Simulation summary

crystal  space group  system  method  remark  computed energy gap [eV]  experiment
anatase-type SnO2  I41/amd  -  PBEsol  -  1.6  SnO2 (tetragonal): band gap 3.6 eV (bulk value)
tetragonal BaTiO3  P4mm  +1.6% biaxial strain in the (100) plane  PBEsol  -  1.8  BaTiO3 (P4mm): band gap 3.2 eV (undoped)
ordered In0.2Ga0.4Al0.4As  #119  -  PBEsol  -  0.6  -
CsAuF2  #166  -  PBE0  -  2.8  -
In2AlP3  #156  -1.6% uniaxial strain along [0001]  GW (G0W0 from PBE)  -  1.7  -
SiC  #156  +0.75% biaxial strain in the (0001) plane  PBE0@PBE  -  3.3  unstrained SiC (α, P63mc): band gap 2.99 eV (300 K)
CsTlP2S6  #44  -1.2% biaxial strain in the (100) plane  PBE0@PBE  -  3.5  -
Rb2PbGeO4  C2  -  LDA  -  2.5  -
δ-Bi2O3  #224  -  HSE06  -  0.0  Bi2O3 (phase not stated): band gap 2.8 eV (n-type)
Sb2SeTe2  -  isolated sheet, +1% biaxial strain in its plane  r2SCAN  -  0.7  -
In3ScO6  R3  on the lattice of In3AlO6  PBEsol  -  2.4  -
TlGaPAs  #156  -  PBE  -  0.0  -
ErZnPb  #216  -1.5% biaxial strain in the (001) plane  PBEsol  not the ground state  0.0  -
CoF2  P42/mnm  -  HSE06  -  4.9  -
fluorite-type CoSi2  -  -1% uniaxial strain along [111]  r2SCAN  -  0.0  -
LiFeI4  -  isolated sheet  MS2  -  0.0  -